Calculated properties

Formula	Symmetry	Functional	Result	observed
PbLu3V4O16	Amm2	r²SCAN	calculated density 6.32 g/cm3; decomposition energy (negative if stable) 40 meV per atom; cohesive energy 6.23 eV atom⁻¹	-
ZnCr2O7	C2	r2SCAN+U	calculated density 3.43 g/cm3	-
RbCdZrF7	Cmcm	r²SCAN	calculated density 4.34 g/cm3; decomposition energy (negative if stable) 2 meV per atom; cohesive energy 4.80 eV atom⁻¹	-
HoIrSi	Pnma	r²SCAN	calculated density 12.10 g/cm3; decomposition energy (negative if stable) -40 meV per atom; total DOS at the Fermi energy 0.33 per eV per atom	-
BaAgBi	Pmmn	r2SCAN+rVV10	calculated density 7.61 g/cm3; cohesive energy 3.34 eV atom⁻¹; total DOS at the Fermi energy 0.18 per eV per atom	-
tungsten sulfide selenide	Pnma	r2SCAN+rVV10	calculated density 8.35 g/cm3; cohesive energy 5.49 eV atom⁻¹	-
Sr3GaP3	Cmce	r²SCAN	calculated density 3.77 g/cm3; decomposition energy (negative if stable) -50 meV per atom; cohesive energy 3.81 eV atom⁻¹	-
ZrBeSi	P63/mmc	r2SCAN+rVV10	calculated density 4.91 g/cm3; cohesive energy 5.69 eV atom⁻¹; total DOS at the Fermi energy 0.136 per eV per atom	density = 4.95 g/cm³ (filled NiAs type, X-ray diffraction)
Sr4P6ON12	I-43m	r²SCAN	calculated density 3.64 g/cm3; cohesive energy 5.01 eV atom⁻¹	-
BiSbS3	Pnma	r2SCAN+rVV10	calculated density 5.72 g/cm3; decomposition energy (negative if stable) 2 meV per atom; cohesive energy 3.30 eV atom⁻¹	-
lithium chlorate	R-3	rev-vdW-DF2	calculated density 2.55 g/cm3; decomposition energy (negative if stable) 110 meV per atom	LiClO3 (phase not stated): density = 2.631 g/cm³ (293 K)
YMgGa	P-62m	GGA-PBE	calculated density 4.46 g/cm3; decomposition energy (negative if stable) -43 meV per atom; cohesive energy 3.29 eV atom⁻¹; total DOS at the Fermi energy 0.14 per eV per atom	-
Ca3Al2Ge2	Immm	GGA-PBE	calculated density 3.02 g/cm3; decomposition energy (negative if stable) -3 meV per atom; cohesive energy 3.39 eV atom⁻¹; total DOS at the Fermi energy 0.26 per eV per atom	-
FeBe4Al	F-43m	r²SCAN	calculated density 3.63 g/cm3; decomposition energy (negative if stable) -48 meV per atom; cohesive energy 4.10 eV atom⁻¹; total DOS at the Fermi energy 0.26 per eV per atom	-
LuCu2InO4	R-3m	r²SCAN	calculated density 7.09 g/cm3; decomposition energy (negative if stable) 31 meV per atom; cohesive energy 5.18 eV atom⁻¹	-
Ga4As	P-3m1	r²SCAN	calculated density 5.30 g/cm3; decomposition energy (negative if stable) 257 meV per atom; cohesive energy 2.77 eV atom⁻¹; total DOS at the Fermi energy 0.28 per eV per atom	-